Computed values

Ge(111) with one F bonded to every outermost Ge atom, etch step Cl2(g) → Cl (on a further Ge) + Cl (on a further Ge), with the surface's Ge-Ge and Ge-Ge parted, and Ge-F formed (the first reaction of Cl2 near the Ge-Ge back bond of (*Ge)GeF3; once the site has reacted with 2 F2), in-plane supercell area: 1.25 nm2 by transition-state theory on RPBE//r2SCAN+rVV10 (remark: r2SCAN+rVV10 missed its lab check on barriers; an adsorbed atom starts beneath the surface; another bond may react more easily) -> log10 of the rate of crossing the barrier in s⁻¹ (from the gas at 1 Torr, per free site, 25 °C) -22.4, log10 of the rate of crossing the barrier in s⁻¹ (from the gas at 1 Torr, per free site, 250 °C) -11.8, log10 of the rate of crossing the barrier in s⁻¹ (from the gas at 1 Torr, per free site, 600 °C) -5.9
OH-terminated α-cristobalite SiO2(101) with 4.9 OH nm⁻² as single silanols, reaction O-AlMeCl* + H2O2 → O-AlCl(OOH)* + CH4 (co-reactant's ligand exchange; following O-H* + AlMe2Cl → O-AlMeCl* + CH4; the grafted Al is bonded to one O and one OH of the surface), computational cell spanning 1.63 nm^2 by transition-state theory on r2SCAN+rVV10 (remark: this method missed its lab check on barriers) -> log10 of the rate of crossing the barrier in s⁻¹ (from the gas at 1 Torr, per free site, 200 °C) 0.2, log10 of the rate of crossing the barrier in s⁻¹ (from the gas at 1 Torr, per free site, 300 °C) 0.3, log10 of the rate of crossing the barrier in s⁻¹ (from the gas at 1 Torr, per free site, 400 °C) 0.3, log10 of the rate constant of crossing the barrier in s⁻¹ (from the adsorbed state, 100 °C) -0.4, log10 of the rate constant of crossing the barrier in s⁻¹ (from the adsorbed state, 200 °C) 2.2, log10 of the rate constant of crossing the barrier in s⁻¹ (from the adsorbed state, 300 °C) 4.0